DFT results

[MACE-MPA-0 (machine-learned potential)] TaPtS2Se2 (P3m1), Fe substituting for Ta, 1 in 4 (remark: doubtful: it includes the strain energy of another functional's geometry): substitution energy = 1.61 eV
[r2SCANh] Na4MoN2O2 (P-1, No. 2), neutral v_Mo center, 36-atom host supercell: calculated widest gap near the Fermi level = 2.573 eV, calculated gap between filled and empty levels = 2.573 eV
[optPBE-vdW] TiCoSn(100) slab (Pnma, No. 62), t_film = 12.4 Å: density of states within about 0.2 eV of the Fermi level = 0.664 states/eV per atom
[HSE06] NbPt3 (I4/mmm, No. 139), neutral v_Pt center (site 1 of 2), 36-atom host supercell: density of states within about 0.4 eV of the Fermi level = 0.368 states/eV per atom
[r2SCAN+rVV10] Mn2FePd3Ni6 (Amm2, No. 38), neutral Mn_Pd center (next to 2 Fe, 2 Mn, 6 Ni and 2 Pd), 24-atom host supercell: density of states within about 0.4 eV of the Fermi level = 0.509 states/eV per atom, spin polarisation near the Fermi level = -40.39 %, net spin moment of the cell = 35.36 μB, largest spin moment on one atom = 3.864 μB
[r2SCAN] HfZrS2Te2, Bi_Te center (next to 2 Hf and 1 Zr) in a sheet, with 12.5% bismuth: work function = 5.17 eV
[r2SCAN] HfTiMnRh(110) slab (P4mm, No. 99), t_film = 8.7 Å (remark: doubtful): work function = 4.15 eV
[rVV10] SbAsO3 (P21/c, No. 14), nanosheet, 2 layers thick: calculated smallest direct gap = 3.542 eV